Calculated properties

Task: estimate the PBE result for FeMnGe4 [#97] (remark: doubtful: it includes the strain energy of another functional's geometry).
Answer: formation energy per atom -0.1 eV per atom

Q: What does PET-OMat-S (machine-learned potential) give for Ti3Si3N8 [#174]?
A: The C44 is 48.83 GPa, the ν_VRH is 0.354, the longitudinal sound velocity vl (polycrystalline) is 8.878 km s⁻¹, the speed of sound (shear waves, polycrystal) is 4.224 km s⁻¹ and the Debye characteristic temperature from elastic data is 612.4 K.